compound, space group, theory, result
Dy2O2(CO3), "Cmcm, #63", r2SCAN, formation energy per atom -3.09 eV atom⁻¹
Mg5Se4S(105) surface, "Immm, #71", r²SCAN+rVV10, electron affinity χ from a semilocal functional 2.72 eV; ionisation potential from a semi-local functional 5.21 eV
Sb3O4F, P2/c, r²SCAN+rVV10, incompressibility 42 GPa
K2Mo9Se9 (potassium molybdenum selenide), "P63/m, #176", r2SCAN, shear modulus G 16 GPa; elastic modulus 39 GPa